Calculated properties

With DFT-r2SCAN, we obtain for CuDySn [#186] a small-sphere absorption in water over the 400–700 nm range of 13 μm²/μm³ and a small-sphere absorption in water over the 700–1350 nm range of 2.7 μm²/μm³.
Calculations on Mo2Rh3V [#65] with DFT-r2SCAN yield an average volume of vanadium atoms by Bader partitioning of 9.8 Å^3, an average volume of molybdenum atoms by Bader partitioning of 13.5 Å^3 and an average volume of rhodium atoms by Bader partitioning of 16.0 Å^3.
Calculations on Ca2Fe3O24P6Sb [#146] with r2SCAN+U yield a compression modulus of 108 GPa.
With DFT-r2SCAN, we obtain for WNi14Zn [P4/mmm] an atomic volume of 11 Å³/atom.
With DFT-r2SCAN, we obtain for Ag6F5 [#12] an atomic volume of 14 Å³/atom.
Calculations on Br6HgIn2Zr [#146] with DFT-HSE06 yield a calculated lowest direct bandgap of 2.56 eV, a calculated fundamental gap including spin–orbit effects of 2.44 eV and a calculated SOC-corrected minimum direct gap of 2.50 eV.
Calculations on Cl6Li2Pa [#136] with DFT-r2SCAN yield a total magnetic moment per atom of 0.1 μB/atom.
Calculations on CuRh3Sc4 [#123] with DFT-r2SCAN yield a compression modulus of 132 GPa.
Calculations on AsB2Ru5Ta2 [#127] with DFT-r2SCAN yield a ΔE_f of -0.5 eV/atom.
Calculations on Ba6Fe4O15Y2 [#13] with r2SCAN+U yield a linear pressure coefficient of E_g of -11.3 meV/GPa, a calculated volumetric deformation potential of the energy gap of 1.05 eV, a calculated direct-gap volume deformation potential a_V of 1.05 eV, a volume dependence of the magnetic moment, ∂ln m/∂ln V of 0.07 and a modulus of hydrostatic compression of 92.9 GPa.
With DFT-r2SCAN, we obtain for Hf2MnRu [Fm-3m] an unscreened Drude plasma frequency ħω_p of 4.12 eV, a lowest bulk plasmon energy of 16.16 eV, an opaque-surface solar absorptance α_sol of 46 %, a light transmittance τ_v of a 10 nm layer of 22 % and an average interband ε₂ between 800 and 2500 nm of 29.
With DFT-r2SCAN, we obtain for Cu3NiS4 [I-42m] an unsigned quadrupole coupling constant (QCC) of S of 3.73 MHz and a highest-frequency S NQR line of 1.87 MHz.